Calculated properties

Ba$_2$RuInO$_6$ (Fm$\bar{3}$m), biaxially strained by +1% in the (111) plane by HSE (remark: not the ground state) => calculated E$_{gap}$ 2.41 eV
Nb$_2$VZn (P4/mmm) by HSE => calculated E$_{gap}$ 0.00 eV
Al$_3$BN$_2$As$_2$ (Cm) by LDA => calculated E$_{gap}$ 0.00 eV
Sr$_3$Y$_2$O$_6$ (I4/mmm), keeping the Sr$_3$Sc$_2$O$_6$ lattice by HISS+SOC => calculated E$_{gap}$ 5.22 eV
Mg$_2$CdHgZnS$_5$ (Cm) by HISS+SOC => calculated E$_{gap}$ 3.05 eV
Li$_3$Sc$_3$Ag$_3$Al$_2$Ga (Imm2), biaxially strained by +1% in the (001) plane, cell otherwise fixed by mTASK => calculated E$_{gap}$ 0.28 eV
Y$_2$ScRh$_3$Ni$_3$In$_3$ (Imm2), biaxially strained by +0.5% in the (010) plane by r²SCAN => calculated E$_{gap}$ 0.00 eV
Ge3C (R-3m) by HSE => calculated E$_{gap}$ 0.00 eV